compound, case, theory, result
the gas-phase abstraction Rh(MeCp)(chd) + H → Rh(cyclo[C(CH2)CHCHCHCH])(chd) + H2, "chd: 1,3-cyclohexadiene", ωB97X-D3(BJ), C–H interatomic distance for the bond that reacts in the first reactant 1.10 angstrom; Mayer bond index for the C-H bond that reacts in the first reactant 0.96; Hirshfeld charge of Rh in the first reactant 0.33 e; q_Hirshfeld(C) at the reaction site in the first reactant -0.11 e
reactant complex of the gas-phase abstraction Ru(CH3)Cp(CO)2 + OH → Ru(CH2)Cp(CO)2 + H2O, spin multiplicity 2, ωB97X-D3(BJ), interatomic distance R(C-H) for the bond cleaved during the reaction 1.10 angstrom; Mayer bond order of the C–H bond broken in the reaction 0.95; O-H internuclear distance for the bond formed in going from reactants to products 2.75 angstrom; Mayer bond order of the new O–H bond made by the reaction 0.00
gaseous CHCl2I⁻, "doublet, in loosely held pieces, anion of: dichloroiodomethane", ωB97X-D3(BJ), C-H internuclear distance 1.092 angstrom; distance between the closest pair of carbon and chlorine atoms 1.704 angstrom; C-I internuclear distance 3.780 angstrom
gaseous CHF2Cl, name: chlorodifluoromethane, ωB97X-D3(BJ), C-H internuclear distance 1.090 angstrom; center–ligand internuclear distance R(C–F) 1.343 angstrom; C-Cl internuclear distance 1.761 angstrom; bond angle ∠(Cl–C–F) 110 °; bond angle ∠(Cl–C–H) 110 °; ∠F–C–F 108 °
gaseous CHFBrI, name: bromofluoroiodomethane, ωB97X-D3(BJ), C-H internuclear distance 1.086 angstrom; C-F internuclear distance 1.353 angstrom; C-Br internuclear distance 1.919 angstrom; C-I internuclear distance 2.120 angstrom; bond angle ∠(Br–C–F) 110 °; bond angle ∠(Br–C–H) 108 °
gaseous CHBrI2, name: bromodiiodomethane, ωB97X-D3(BJ), C-H internuclear distance 1.082 angstrom; C-Br internuclear distance 1.915 angstrom; center–ligand internuclear distance R(C–I) 2.110 angstrom; bond angle ∠(Br–C–H) 107 °; bond angle ∠(Br–C–I) 112 °; bond angle ∠(H–C–I) 107 °
abstraction transition state of Al(CH3)2Cl(g) + Cl(g) → Al(CH2)(CH3)Cl(g) + HCl(g), doublet PES, ωB97X-D3(BJ), length of the breaking C–H bond 1.71 angstrom; Mayer bond order (MBO) of the C–H bond being broken 0.22; incipient Cl–H bond distance 1.38 angstrom; Mayer bond order of the forming Cl-H bond 0.72
TS for the abstraction SiH3N(CH3)2 + CH3 → SiH3N(CH2)(CH3) + CH4 in the gas phase, doublet PES, ωB97X-D3(BJ), length of the breaking C–H bond 1.28 angstrom; Mayer bond order (MBO) of the C–H bond being broken 0.60; incipient C–H bond distance 1.45 angstrom; Mayer bond order of the forming C-H bond 0.45
reactant complex of the gas-phase abstraction Pt(MeCp)(CH3)3 + OH → Pt(MeCp)(CH2)(CH3)2 + H2O, spin multiplicity 2, ωB97X-D3(BJ), interatomic distance R(C-H) for the bond cleaved during the reaction 1.10 angstrom; Mayer bond order of the C–H bond broken in the reaction 0.95; O-H internuclear distance for the bond formed in going from reactants to products 2.77 angstrom; Mayer bond order of the new O–H bond made by the reaction 0.00
gaseous CHClBr2, name: dibromochloromethane, ωB97X-D3(BJ), C-H internuclear distance 1.083 angstrom; C-Cl internuclear distance 1.751 angstrom; center–ligand internuclear distance R(C–Br) 1.919 angstrom; ∠Br–C–Br 111 °; bond angle ∠(Br–C–Cl) 111 °; bond angle ∠(Br–C–H) 107 °
pre-reactive complex of the abstraction Zn(CH3)2 + CH3 → Zn(CH2)(CH3) + CH4 in the gas phase, spin multiplicity 2, ωB97X-D3(BJ), interatomic distance R(C-H) for the bond cleaved during the reaction 1.10 angstrom; Mayer bond order of the C–H bond broken in the reaction 0.95; C-H internuclear distance for the bond formed in going from reactants to products 3.36 angstrom; Mayer bond order of the new C–H bond made by the reaction 0.00
gas-phase abstraction Ir(EtCp)(cod) + OH → Ir(cyclo[C(CH2CH2)CHCHCHCH])(cod) + H2O, "cod: 1,5-cyclooctadiene", ωB97X-D3(BJ), C–H interatomic distance for the bond that reacts in the first reactant 1.10 angstrom; Mayer bond index for the C-H bond that reacts in the first reactant 0.97; Hirshfeld charge of Ir in the first reactant 0.19 e; q_Hirshfeld(C) at the reaction site in the first reactant -0.12 e